DFT results

BaMoO₃(111)/AlAsO₄(0001) contact by r2SCAN+rVV10 with HSE06 band edges (remark: this method failed a lab check: a barrier's change between two metals on one substrate) -> electron barrier 0.60 eV, hole barrier 5.63 eV
amorphous Zr₀.₉Be₀.₁O₁.₉ on top of GaN by DFT-r2SCAN (remark: a learned potential made the glass) -> insulator density 5.155 g/cm³, insulator's optical permittivity 4.411
HfSiS(001)/MgIn₂S₄(100) by r2SCAN+rVV10 -> shortest distance across 2.90 Å, interface dipole -1.14 eV
C-terminated ζ-Fe2N-type W₂C(110) with a Hf(0001) overlayer by r2SCAN+rVV10 -> spacing 1.51 Å
rutile-type IrO₂(110) with a Cu(001) overlayer by r2SCAN+rVV10 -> work of separation 2.59 J/m², work of adhesion (at most twice the metal's surface energy) 2.59 J/m², contact angle 74 degrees, spacing 1.37 Å
TiNi3 on ZnO(000-1) by DFT-r2SCAN -> interface energy 1.43 J/m²
interface between largely disordered HfZn and amorphous HfO₂ by r2SCAN with HSE06 band edges (remark: a learned potential made the glass; doubtful) -> hole barrier 4.367 eV
Hf₂Si(101)/tetragonal HfO₂(001) by r2SCAN+rVV10 (remark: this method failed a lab check: work of separation) -> work of separation 2.19 J/m²
NiSi(001)/rhombohedral Al₂O₃(011̄2) by r2SCAN+rVV10 (remark: this method failed a lab check: work of separation) -> work of separation 1.52 J/m²
cubic ZnS(110)/GaP(110) heterostructure by DFT-HSE06 (remark: this method missed its lab check) -> conduction offset (film less substrate) 0.09 eV
antifluorite-type Li₂O(111) with a Rh(001) overlayer by r2SCAN+rVV10 (remark: this method failed a lab check: a work of adhesion's change between two substrates) -> work of separation 1.06 J/m², work of adhesion (at most twice the metal's surface energy) 1.06 J/m², contact angle 131 degrees
interface between largely disordered PtY and amorphous HfO₂ by r2SCAN with HSE06 band edges (remark: a learned potential made the glass; doubtful) -> hole barrier 4.427 eV
Bi/Ge(001) contact by r2SCAN with HSE06 band edges -> electron barrier 0.48 eV, hole barrier 0.18 eV
interface between largely disordered AlAu and amorphous ZrO₂, with 7 O/nm² at the interface by DFT-r2SCAN (remark: a learned potential made the glass) -> work function of the parted electrode 5.110 eV
largely disordered Ba3Re on amorphous HfO2 with 7 O/nm² between them by r2SCAN with HSE06 band edges (remark: a learned potential made the glass; doubtful) -> hole barrier 4.52 eV
ScCu₂Ga/AlN(0001̄) contact by DFT-r2SCAN -> interface energy 1.25 J/m²
interface between IrSn and amorphous ZrO₂ by DFT-r2SCAN (remark: a learned potential made the glass) -> work function of the parted electrode 4.406 eV, unrelaxed work of separation 0.418 J/m²
Hf₅Si₃(0001)/LaOF(101) by r2SCAN+rVV10 -> shortest distance across 2.05 Å, interface dipole 1.56 eV
CuInS₂(110)/Si(110) heterostructure by r2SCAN+rVV10 with dielectric-dependent hybrid r2SCAN band edges (remark: this method missed its lab check) -> conduction offset (film less substrate) -0.42 eV
P-3m1 La2O2Se(01-11) on R-3m MgCN2(01-12) by r2SCAN+rVV10 with HSE06 band edges -> valence offset (film less substrate) 0.94 eV, conduction offset (film less substrate) -0.83 eV
TaSi₂(0001)/Co₂Si(101) by r2SCAN+rVV10 -> work of separation 4.88 J/m², shortest distance across 2.18 Å, contact potential -0.55 eV
fluorite-type BaF₂(110) with an Au(111) overlayer by r2SCAN+rVV10 with HSE06 band edges -> electron barrier 5.01 eV
InGaAs (In content 50%)/InP heterojunction (substrate: In₀.₆₈₇₅Al₀.₃₁₂₅As(110)) by HSE06 + spin-orbit coupling -> electron barrier from the first layer into the second 0.319 eV, hole barrier from the first layer into the second 0.434 eV, calculated first layer's gap 0.463 eV, calculated second layer's gap 1.216 eV
S impurity on the As site at the Pd(001)/GaAs(001) interface, 1.56×10¹⁴ cm⁻² by DFT-HSE06 (remark: an idealized interface; the same calculation in r2SCAN failed its lab check on Si and Ge) -> energy relative to the main interface site (in place of As, in the interior of GaAs) 1.21 eV, energy relative to the main interface site (in place of As, in the fourth atomic layer of GaAs) 0.48 eV, energy relative to the main interface site (in place of As, in the second atomic layer of GaAs) 0.00 eV